Simulation summary

r2SCAN meta-GGA gives a neutral Au-on-Cs antisite in CsAuTe (space group Pmma) (24-atom cell, from the pure elements) a defect formation energy of 2.86 eV.

r2SCAN meta-GGA predicts that the neutral V_Y defect (next to 4 Ca and 8 Y) in Y₂MgCa (space group P4mm) (32-atom cell, from the pure elements) has a defect formation energy of 1.89 eV.

vdW-DF-C09 predicts that the neutral Al_As defect in AlAsSe₃ (space group C2/m) (30-atom cell, from the pure elements) (remark: doubtful: it includes the strain energy of another functional's geometry) has a defect formation energy of -1.49 eV.

r2SCAN+rVV10 gives the neutral Hᵢ defect in Al₇InPAs₇ (space group Cm) (32-atom cell, from the pure elements) a defect formation energy of 2.04 eV.